crystal; space group; functional; mean interband ε2 from 800 to 2500 nm
hexagonal Au3Rh2Ti3; P-62m, No. 189; r2SCAN; 45
tetragonal Au8CaGa4; I4/mmm, No. 139; r2SCAN; 48